Simulation summary

clean GaN (11-20), neutral Ca atom on Ga's site, lateral cell area of 1.14 nm² by rev-vdW-DF2//r2SCAN+rVV10 (remark: r2SCAN+rVV10 missed its lab check) => E_seg (atomic layer 5 → 2, negative = favorable) -0.40 eV, segregation energy from the fifth to the third atomic layer (negative if favorable) -0.25 eV, energy change on moving the substituent from the fifth atomic layer to the fourth (negative if favourable) 0.00 eV